{"compound": "tetragonal HfO2 (P42/nmc)", "system": "clamped to the polar phase's (011) plane at 0% biaxial strain, in its own lowest orientation", "method": "r2SCAN+rVV10", "CN_eff(Hf)": 6.4, "average bond length of Hf [Å]": 2.134, "CN_eff(O)": 3.2, "average bond length of O [Å]": 2.134}